| Compound | Symmetry | Functional | Minimum distance from Si to its nearest neighbors [Å] | Largest Si–ligand distance in the first coordination shell [Å] |
|---|---|---|---|---|
| coesite (SiO2) | - | HSE06 | 1.602 | 1.621 |
| Ge5Si7C4 | Pm | r2SCAN | 1.899 | 2.377 |
| Co3Ni3Ge2Si4 | Pm | r2SCAN | 2.275 | 2.704 |
| monoclinic Sc2Y3SiTe5 | C2/m | r2SCAN | 2.752 | 2.999 |
| monoclinic SnSi7C2 | Cm | r2SCAN | 1.908 | 2.540 |